We ran r2SCAN on r2SCAN+rVV10 geometries on a freestanding Hf0.5Zr0.5O2 membrane with (101) faces and 8 cation layers, derived from the polar oIII polymorph (Pca2_1) (polar axis c, Hf and Zr in alternate planes, with 1 × (O replaced by N on the positive face and H⁺ added on the negative face) per 37 Å² cell) (remark: not checked against measurements) and found that its surface energy (mean of both faces, relative to the crystal and free NH3 and H2O at 0 K) is 2.06 J/m², its energy relative to the bulk monoclinic (P21/c) phase and free NH3 and H2O at 0 K is 645.4 meV per cation, its energy of the crystal that it was cut from relative to the bulk monoclinic (P21/c) phase is 54.6 meV per cation and its energy change from the bare film (per pair of charges put on the faces, taking up NH3 and giving off H2O, negative if favorable) is 0.490 eV. When a free-standing HfO2 slab (parent phase: tetragonal P42/nmc, orientation: (001), cation layers: 6) (Miller indices refer to a 3.6 × 3.6 × 5.2 Å cell, 2 O per 25 Å² cell on each surface replaced by 2 F each) is calculated with r2SCAN+rVV10 (remark: not checked against measurements; it may have no barrier to the lower form; only metastable), the surface energy (mean of both faces, relative to the crystal and free HF and H2O at 0 K) is -0.85 J/m², the energy relative to the bulk monoclinic (P21/c) phase and free HF and H2O at 0 K is -97.0 meV per cation, the energy change from the bare film (per O replaced by 2 F, taking up HF and giving off H2O, negative if favorable) is -2.082 eV, the energy above the lowest structure found for this film is 121 meV per cation, the magnitude of the difference between its faces' vacuum levels is 0.00 eV and the change in ionisation energy from the bare film (from the bulk band edge, mean of both faces) is 0.40 eV. When a free-standing θ-Al2O3(010) slab (C2/m) with 9 cation layers (hkl relative to a 11.8 Å × 2.9 Å × 5.6 Å cell, unpassivated) is calculated with r2SCAN on r2SCAN+rVV10 geometries (remark: not checked against measurements), the surface energy (mean of both faces) is 2.03 J/m², the energy relative to the bulk α (corundum, R-3c) phase is 505.6 meV per cation, the energy of the crystal that it was cut from relative to the bulk α (corundum, R-3c) phase is 54.6 meV per cation and the magnitude of the difference between its faces' vacuum levels is 0.00 eV. When a free-standing (101) film of 3 cation layers cut from rutile (P42/mnm) TiO2 (bare) is calculated with PBEsol on r2SCAN+rVV10 geometries (remark: not checked against measurements), the surface energy (mean of both faces) is 1.27 J/m² and the magnitude of the difference between its faces' vacuum levels is 0.00 eV. We ran r2SCAN+rVV10 on a free-standing (110) film of 6 cation layers cut from tetragonal (P42/nmc) ZrO2 (indexed on a 3.6 × 3.6 × 5.2 Å cell, with 1 × (O replaced by 2 F) on each face per 26 Å² cell) (remark: not checked against measurements; it may have no barrier to the lower form; only metastable) and found that its surface energy (mean of both faces, relative to the crystal and free HF and H2O at 0 K) is 0.48 J/m², its energy relative to the bulk monoclinic (P21/c) phase and free HF and H2O at 0 K is 192.5 meV per cation, its energy change from the bare film (per O replaced by 2 F, taking up HF and giving off H2O, negative if favorable) is -2.739 eV, its energy above the lowest structure found for this film is 119 meV per cation, its magnitude of the difference between its faces' vacuum levels is 0.05 eV and its change in ionisation energy from the bare film (from the bulk band edge, mean of both faces) is 0.42 eV. We ran one-shot HSE06 on r2SCAN+rVV10 orbitals and geometries on a (100)-cut slab of B1-MgO (Fm-3m) with 8 cationic layers and vacuum on both sides (double-sided adsorption, 1 H2O per side per (2×2) cell of 35 Å²) (remark: the same calculation in r2SCAN+rVV10 missed its lab check) and found that its surface energy (mean of both faces, relative to the crystal and free H2O at 0 K) is 0.78 J/m² and its energy change from the bare film (per H2O taken up, negative if favorable) is -0.439 eV. When a free-standing SnO2(100) thin film (rutile, P42/mnm, 6 cation layers) (double-sided adsorption, 2 HCl per side per (2×1) cell of 30 Å²) is calculated with LDA on r2SCAN+rVV10 geometries (remark: not checked against measurements), the surface energy (mean of both faces, relative to the crystal and free HCl at 0 K) is -0.66 J/m², the energy relative to the bulk rutile (P42/mnm) phase and free HCl at 0 K is -210.0 meV per cation and the energy change from the bare film (per HCl taken up, negative if favorable) is -2.088 eV. When the (102) surface of Ni2Si (space group Pnma) (outer planes as cut: Ni/Ni2/Ni/Ni at depths of 0.0/0.5/0.7/0.8 Å, axes: 5.0 × 3.7 × 7.0 Å) is calculated with r2SCAN+rVV10//rev-vdW-DF2 (remark: not checked against measurements), the surface energy (at mid-range chemical potentials) is 3.19 J/m². We ran PBEsol on the (100) facet of Ir (iridium) (space group Fm-3m, cubic) (unreconstructed surface) (remark: not checked against measurements) and found that its surface energy is 3.31 J/m². When a (100)-cut slab of B1-ZnO (Fm-3m) with 6 cationic layers and vacuum on both sides (nothing adsorbed on either face) is calculated with r2SCAN+rVV10 (remark: not checked against measurements), the surface energy (mean of both faces) is 1.08 J/m², the energy relative to the bulk wurtzite (P63mc) phase is 352.5 meV per cation, the energy of the crystal that it was cut from relative to the bulk wurtzite (P63mc) phase is 148.0 meV per cation and the magnitude of the difference between its faces' vacuum levels is 0.01 eV. When the (3 3 -1)-oriented surface of NiAl (nickel monoaluminide) (space group Pm-3m, cubic) (vicinal of (110), no reconstruction, 2nd-lowest-energy step termination at mid-range μ in PBEsol, lowest CN = 7 (Ni), Al step excess of −0.5 atoms per period over bulk and terrace contributions) is calculated with PBEsol (remark: not checked against measurements), the surface energy (chemical potentials midway between the pure elements' limits) is 2.17 J/m². When the (132) facet of Al3Sc (scandium trialuminide) (L12 structure, unreconstructed, vicinal to (111), second lowest-energy edge termination in PBEsol at midway chemical potentials, whose least coordinated atom is Al with 6 neighbours, with 0.33 fewer Sc atoms per period than the crystal and its terraces would have) is calculated with LDA on rescaled PBEsol geometries (remark: not checked against measurements), the surface energy (chemical potentials midway between the pure elements' limits) is 1.80 J/m². We ran optB88-vdW//rev-vdW-DF2 on the (10-12) facet of VSi2 (vanadium disilicide) (space group P6222, hexagonal) (outer planes as cut: Si/Si2/Si/Si at depths of 0.0/0.4/0.9/1.2 Å) (remark: not checked against measurements) and found that its surface energy (at mid-range chemical potentials) is 2.10 J/m². We ran PBEsol on the (4 3 -1)-oriented surface of Mo (molybdenum) (space group Im-3m, cubic) (stepped surface with (110) terraces, unreconstructed) (remark: not checked against measurements) and found that its surface energy is 3.33 J/m². We ran LDA on rescaled PBEsol geometries on the (021) facet of NiSi2 (nickel disilicide) (fluorite structure, unreconstructed, terrace ending in a whole Si-Ni-Si layer, vicinal to (111), second lowest-energy edge termination in PBEsol at midway chemical potentials, whose least coordinated atom is Ni with 4 neighbours, with 1 fewer Si atom per period than the crystal and its terraces would have) (remark: not checked against measurements) and found that its surface energy (chemical potentials midway between the pure elements' limits) is 1.66 J/m².